Computed values

Q: What does r²SCAN+rVV10 give for tetragonal PbTiO3(100) on an orthorhombic SrHfO3(010) substrate?
A: The separation work is 3.07 J/m^2, the shortest nearest-neighbor distance across the interface is 1.91 Å and the dipole potential step across the interface is 2.01 eV.

Q: What does r²SCAN with HSE06 band edges give for the Ta/c-BN(001) interface (remark: this method failed its lab check)?
A: The Schottky barrier height for electrons is 2.87 eV and the Schottky barrier height for holes is 2.91 eV.